DFT-r2SCAN run on Pd2Y3(0001) surface (#148) finished: surface energy σ = 1.09 J m-2
DFT-r2SCAN run on WC-type TaAs finished: magnetization M = 0.00 μB per atom
DFT-PBEsol run on AlNbTe2 (P-3m1), (10-12) surface (remark: perhaps lowered by a distortion) finished: surface energy σ = 0.30 J m-2
DFT-r2SCAN run on SnInPdRhBa(101) surface (#129) finished: E_vac − EF = 2.68 eV
DFT-r2SCAN run on Ti3Nd2O9 (#165) finished: formation energy per atom = -3.49 eV atom⁻¹
DFT-r2SCAN run on SnIrBr5 (C2/m) finished: formation energy per atom = -0.54 eV atom⁻¹
DFT-HSE06 run on GdNaCs2HF5 (#38) finished: calculated direct band gap = 5.05 eV
r2SCAN+rVV10 run on Zn4GeTe5(210) surface (#82) finished: E_vac − E_VBM = 5.00 eV
DFT-r2SCAN run on ScVRu2 (P4/mmm), (110) surface finished: surface energy σ = 2.26 J m-2
r2SCAN+U run on MnInO(BO3) (Pnma) finished: theoretical density = 5.15 g/cm3, energy relative to the most stable decomposition products = -2 meV atom⁻¹
DFT-r2SCAN run on GaSe2H (#9) finished: formation energy per atom = -0.43 eV atom⁻¹
r2SCAN+U run on K6Fe6SnSi17O48 (P1), neutral O vacancy, O-rich finished: formation energy = 2.56 eV
DFT-r2SCAN run on InCu6O8(111) surface (#225), slab: large finished: Ead of F using r²SCAN = 0.10 eV
RPBE run on AlAgTa(001) surface (#10) finished: Ead of O using RPBE = 2.20 eV
r2SCANh run on Ir4HgBa3K8O16 (#5) (remark: the magnetic order is undecided) finished: magnetization M = 0.00 μB per atom
r2SCAN+rVV10 run on YCsTe4 (#124) finished: calculated electronic band gap = 0.46 eV